First-principles data

At the DFT-LDA level, tetragonal Sn₂Ba₃ (space group P4₃2₁2, no. 96) shows a hole mass (harmonic mean over directions) of 0.800 m_e.
According to GGA-PBEsol, Pb2HfZrO6 (space group R3m) (+0.5% uniaxial strain along [11-20]) (remark: doubtful) has a hole mass (harmonic mean over directions) of 0.827 m_e.
According to r²SCAN, trigonal Li₃CsS₂ (space group P-3m1, no. 164) has a hole mass (harmonic mean over directions) of 2.530 m_e.
At the revPBE+D3(BJ) level, alpha-NaOH (space group Cmcm, no. 63) (remark: doubtful) shows a hole mass (harmonic mean over directions) of 1.546 m_e.
According to GGA-PBEsol, orthorhombic Mg₂HgS₂Se (space group Imm2, no. 44) (remark: doubtful) has a hole mass (harmonic mean over directions) of 0.823 m_e.
At the GGA-PBEsol level, SiO2 (space group I4/mmm) (at 9 GPa) (remark: doubtful) shows a hole mass (harmonic mean over directions) of 1.755 m_e.
According to PBE+D3(BJ), trigonal Ga₃InSe₂S₂ (space group P3m1, no. 156) (+3% biaxial strain in the (0001) plane, other dimensions held) has a hole mass (harmonic mean over directions) of 0.215 m_e, an energy relative to the unstrained cell of 14.16 meV/atom and a mean in-plane stress, positive in tension of 3.031 GPa.
In experiments on unstrained FeKSe2 (C2/c), the ordered moment is 3 μB (for Fe, moment perpendicular to chain). At the DFT-LDA level, monoclinic FeKSe₂ (space group C2/c, no. 15) (-0.75% biaxial strain in the (001) plane) shows a hole mass (harmonic mean over directions) of 0.920 m_e and a largest spin moment on one atom of 2.929 μB.